{"compound": "BaIPb", "space_group": "P4/nmm, No. 129", "method": "r²SCAN+rVV10", "optical transmission window width above the lowest-energy plasmon [eV]": 0.00, "spectral width of the hyperbolic region [eV]": 1.83, "metric chroma (C*)": 27, "L*": 69, "a* (redness/greenness)": 14, "CIE 1976 colour parameter b*": 24}
{"compound": "Bi₃KNa₂", "space_group": "Pmmm, No. 47", "method": "r²SCAN+rVV10", "optical transmission window width above the lowest-energy plasmon [eV]": 0.19, "spectral width of the hyperbolic region [eV]": 2.27, "metric chroma (C*)": 4, "L*": 83, "a* (redness/greenness)": 2, "CIE 1976 colour parameter b*": -3}
{"compound": "Li₅Pt₃Sb₃", "space_group": "I4̄m2, No. 119", "method": "r2SCAN", "optical transmission window width above the lowest-energy plasmon [eV]": 0.00, "spectral width of the hyperbolic region [eV]": 0.00, "metric chroma (C*)": 58, "L*": 78, "a* (redness/greenness)": 17, "CIE 1976 colour parameter b*": 55}
{"compound": "Li3Ge", "space_group": "Fm-3m", "method": "r2SCAN", "optical transmission window width above the lowest-energy plasmon [eV]": 0.91, "spectral width of the hyperbolic region [eV]": 0.00, "metric chroma (C*)": 69, "L*": 73, "a* (redness/greenness)": 33, "CIE 1976 colour parameter b*": 61}
{"compound": "KNb₃O₇", "space_group": "I4̄m2, No. 119", "method": "r2SCAN", "optical transmission window width above the lowest-energy plasmon [eV]": 1.39, "spectral width of the hyperbolic region [eV]": 0.84, "metric chroma (C*)": 35, "L*": 46, "a* (redness/greenness)": 33, "CIE 1976 colour parameter b*": 11}
{"compound": "Ca2Cu2Ga", "space_group": "Immm", "method": "r2SCAN", "optical transmission window width above the lowest-energy plasmon [eV]": 0.00, "spectral width of the hyperbolic region [eV]": 0.00, "metric chroma (C*)": 7, "L*": 85, "a* (redness/greenness)": -2, "CIE 1976 colour parameter b*": 7}
{"compound": "Li2YBi2", "space_group": "P-3m1", "method": "r²SCAN+rVV10", "optical transmission window width above the lowest-energy plasmon [eV]": 0.00, "spectral width of the hyperbolic region [eV]": 0.00, "metric chroma (C*)": 5, "L*": 64, "a* (redness/greenness)": -3, "CIE 1976 colour parameter b*": 4}
{"compound": "Mg₂Sb", "space_group": "F4̄3m, No. 216", "method": "r2SCAN", "optical transmission window width above the lowest-energy plasmon [eV]": 0.00, "spectral width of the hyperbolic region [eV]": 0.00, "metric chroma (C*)": 17, "L*": 76, "a* (redness/greenness)": -2, "CIE 1976 colour parameter b*": -17}
{"compound": "HSeZr", "space_group": "P6̄m2, No. 187", "method": "r²SCAN+rVV10", "optical transmission window width above the lowest-energy plasmon [eV]": 0.00, "spectral width of the hyperbolic region [eV]": 0.00, "metric chroma (C*)": 15, "L*": 69, "a* (redness/greenness)": 7, "CIE 1976 colour parameter b*": 13}
{"compound": "Ac₂MgTe₇", "space_group": "Cmmm, No. 65", "method": "r²SCAN+rVV10", "optical transmission window width above the lowest-energy plasmon [eV]": 0.00, "spectral width of the hyperbolic region [eV]": 1.91, "metric chroma (C*)": 37, "L*": 68, "a* (redness/greenness)": 20, "CIE 1976 colour parameter b*": 32}
{"compound": "Rb2C6H", "space_group": "P-3m1", "method": "r²SCAN+rVV10", "optical transmission window width above the lowest-energy plasmon [eV]": 1.06, "spectral width of the hyperbolic region [eV]": 0.72, "metric chroma (C*)": 84, "L*": 71, "a* (redness/greenness)": 5, "CIE 1976 colour parameter b*": 84}
{"compound": "AgISr", "space_group": "P3̄m1, No. 164", "method": "r²SCAN+rVV10", "optical transmission window width above the lowest-energy plasmon [eV]": 0.00, "spectral width of the hyperbolic region [eV]": 0.29, "metric chroma (C*)": 32, "L*": 64, "a* (redness/greenness)": 1, "CIE 1976 colour parameter b*": 32}